Crystal; Symmetry; System; Theory; Mean atomic volume [A^3/atom]
orthorhombic BaMg2O3; Immm, no. 71; -0.75% biaxial strain in the (010) plane; MACE-MPA-0 (machine-learned potential); 13.5